Simulation summary

1. barium- and niobium-codoped Hf0.5Zr0.5O2, space group Pbcn (No. 60), cation-site fractions 6.25% Ba and 12.5% Nb, cell and ions relaxed to zero stress, single Hf13Zr13Nb4Ba2O64 SQS cell: r2SCAN+rVV10 effective coordination of Nb atoms 5.5, mean bond length around Nb 1.985 Å, effective coordination of Hf atoms 5.9, mean bond length around Hf 2.097 Å, effective coordination of Zr atoms 5.7, mean bond length around Zr 2.092 Å
2. antipolar orthorhombic (Pbca) ZrO2 with Ca on 3.12% of the cation sites and Nb on 6.25% of the cation sites, stress-free, one quasi-random Zr29Nb2CaO64 cell: r2SCAN+rVV10 effective coordination of Nb atoms 6.6, mean bond length around Nb 2.049 Å, effective coordination of Zr atoms 6.8, mean bond length around Zr 2.148 Å, effective coordination of Ca atoms 6.8, mean bond length around Ca 2.305 Å